With r2SCAN, we obtain for a Si DB (SiO2≡Si•) near the SiO2/strained Si0.75Ge0.25(110) interface (Si0.75Ge0.25 lattice-matched to Si) (1.4 Å into the amorphous SiO2 from interface 1, total charge 0, reaction: Si-H → H in one of that atom's back bonds) (remark: one path at one site in one model; the bonds that change differ from those named; a lower spin state wasn't relaxed; the same calculation in HSE06 missed its lab check) a forward barrier of 2.62 eV and a reverse barrier of 0.87 eV.

Calculations on a regular Si-O bond near the interface of orthorhombic Hf0.5Zr0.5O2(100) on amorphous SiO2 (0.6 Å into the amorphous SiO2 from interface 1, total charge 0, reaction: Si-O + H2 → Si-H + H-O) with HISS (remark: one path at one site in one model; may include a change elsewhere in the stack; not checked against measurements) yield a forward barrier of 2.82 eV, a reverse barrier of 0.68 eV and a reaction energy (final less initial state) of 2.14 eV.

Calculations on normal In-O bond near the interface of a-HfO2 on a-InGaZn4O7 (0.7 Å into the amorphous InGaZn4O7 from interface 2, total charge 0, reaction: among the atoms of In-O + HF, a step that breaks Ga-F, Zn-O, Zn-O, Zn-O, O-Hf, Hf-O, Hf-O and O-H and forms Zn-F, Zn-O, Zn-O, O-Hf, O-Hf, Hf-O, Hf-O and O-H) with HISS (remark: one path at one site in one model; a more direct path may be much lower; an end point may not be fully relaxed; may include a change elsewhere in the stack; more than one step, with one saddle converged; not checked against measurements) yield a forward barrier of 1.04 eV and a reverse barrier of 0.95 eV.

Calculations on a dangling bond on a Ga atom back-bonded to two As and one O, near the interface between Al2O3 and GaAs(001) terminated by Ga (0.8 Å into the GaAs from interface 1, the upper cation-terminated (001) face of GaAs against Al2O3, total charge 0, reaction: Ga• + H2O → Ga-OH + H) with RPBE (remark: one path at one site in one model; the released atom ends up bonded, not free; an end point may not be fully relaxed; the path dips below its start; not checked against measurements) yield a forward barrier of 0.44 eV.

Calculations on vacant O site near the boundary between non-crystalline SiO2 and non-crystalline InGaZnO4 (0.3 Å into the amorphous SiO2 from interface 1, total charge 0, reaction: the O vacancy + H2 → 2 H on its cations) with HISS (remark: one path at one site in one model; may include a change elsewhere in the stack; not checked against measurements) yield a forward barrier of 1.32 eV, a reverse barrier of 2.59 eV and a reaction energy (final less initial state) of -1.27 eV.

Calculations on the •C≡Si3 defect near the interface of SiO2 on polar-face 4H-SiC in model 4 (0.8 Å into the 4H-SiC from interface 2, the C face, (000-1), of 4H-SiC against SiO2, total charge 0, reaction: C• + H2 → C-H + H) with r2SCAN (remark: one path at one site in one model; the same calculation in HSE06 missed its lab check) yield a forward barrier of 0.61 eV, a reverse barrier of 0.54 eV and a reaction energy (final less initial state) of 0.06 eV.

Calculations on Si dangling-bond defect of the Si_2O≡Si type near the interface of SiO2 on Si(001) (1.2 Å into the Si from interface 1, total charge -1, reaction: Si-H → bare Si + H in a nearby bond) with HSE06 (remark: one path at one site in one model; a carrier stays in the bands, so the reacting atoms have another charge; this method missed its lab check) yield a forward barrier of 2.92 eV, a reverse barrier of 0.51 eV and a reaction energy (final less initial state) of 2.40 eV.

With HSE06, we obtain for an As dangling bond (backed by one Al, one Ga and one In) near the interface of Al2O3 on As-terminated In0.5Ga0.5As(001) (1.0 Å into the In0.5Ga0.5As from interface 2, the lower As-terminated (001) face of In0.5Ga0.5As against Al2O3, total charge 0, reaction: As• + NH3 → As-NH2 + H) (remark: one path at one site in one model; the dangling bond's spin starts on another atom; the bonds that change differ from those named; the released atom ends up bonded, not free; not checked against measurements) a forward barrier of 1.07 eV, a reverse barrier of 1.38 eV and a reaction energy (final less initial state) of -0.31 eV.

Calculations on normal Ga-O bond near the interface of a-Al2O3 on a-InGa3Zn2O8 (1.3 Å into the amorphous Al2O3 from interface 1, total charge 0, reaction: among the atoms of Ga-O + H2, a step that breaks H-H and forms O-H and Al-H) with HSE06 (remark: one path at one site in one model; a more direct path may be much lower; a higher saddle may be missing; not checked against measurements) yield a forward barrier of 1.41 eV and a reverse barrier of 0.51 eV.

Calculations on oxygen vacancy near the interface of silicon (001) with Si4O5N2 (0.3 Å into the amorphous Si4O5N2 from interface 1, total charge +1, reaction: Si-H-Si → Si-Si + H on a nearby anion) with HSE06 (remark: one path at one site in one model; an end point may not be fully relaxed; more than one step, with one saddle converged; the path dips below its start; not checked against measurements) yield a forward barrier of 1.70 eV.

Calculations on silicon dangling bond with two Si neighbors and one O neighbor, near the interface of a HfO2/SiO2 bilayer on Si(001) (0.5 Å into the Si from interface 4, the lower (001) face of Si against SiO2, total charge 0, reaction: among the atoms of Si-H + HF, a step that breaks Si-H, O-H and Hf-F and forms Si-F, Hf-H and H-H) with HSE06 (remark: one path at one site in one model; a more direct path may be much lower; the start differs between HSE06 and r2SCAN; not checked against measurements) yield a forward barrier of 3.09 eV.

With HSE06, we obtain for normal Ga-O bond near the interface of a-Al2O3 on a-InGaZnO4 (2.3 Å into the amorphous InGaZnO4 from interface 1, total charge 0, reaction: among the atoms of Ga-O + H2, a step that breaks Ga-O, In-O, In-O, In-O, Zn-O, Zn-O, Zn-O, O-Al and H-H and forms In-O, In-O, Zn-O, Zn-H, Zn-O, O-H and O-Al) (remark: one path at one site in one model; a more direct path may be much lower; may include a change elsewhere in the stack; not checked against measurements) a forward barrier of 0.98 eV and a reverse barrier of 0.45 eV.

With HSE06, we obtain for normal Si-O bond near the interface of a-HfO2 on a-SiO2 (1.3 Å into the amorphous SiO2 from interface 1, total charge 0, reaction: Si-O + H2O → Si-OH + H-O) (remark: one path at one site in one model; not checked against measurements) a forward barrier of 3.81 eV, a reverse barrier of 1.00 eV and a reaction energy (final less initial state) of 2.81 eV.

Calculations on a dangling bond of N3≡Ga• type near the Si3N4 interface with both polar faces of Al0.25Ga0.75N (0.6 Å into the Al0.25Ga0.75N from interface 1, the metal face, (0001), of Al0.25Ga0.75N against Si3N4, total charge 0, reaction: among the atoms of Ga• + HF, a step that breaks Al-H and N-H and forms H-H) with RPBE (remark: one path at one site in one model; a more direct path may be much lower; a carrier stays in the bands, so the reacting atoms have another charge; not checked against measurements) yield a forward barrier of 0.84 eV and a reverse barrier of 0.04 eV.

Calculations on a Si dangling bond (backed by two Ge and one O) near the interface of HfO2/SiO2 on Si0.75Ge0.25(001) strained to Si (0.4 Å into the Si0.75Ge0.25 from interface 4, the lower (001) face of Si0.75Ge0.25 against SiO2, total charge 0, reaction: Si-H + NH3 → Si-NH2 + H2) with HSE06 (remark: one path at one site in one model; the molecule starts bonded to another atom; not checked against measurements) yield a forward barrier of 2.73 eV.

With r2SCAN, we obtain for an N vacancy close to the Si3N4/GaN interface for the two polar orientations of GaN (1.4 Å into the amorphous Si3N4 from interface 2, the N face, (000-1), of GaN against Si3N4, total charge +2, reaction: H in the N vacancy → the vacancy + H on a nearby anion) (remark: one path at one site in one model; not checked against measurements) a forward barrier of 0.99 eV, a reverse barrier of 2.46 eV and a reaction energy (final less initial state) of -1.47 eV.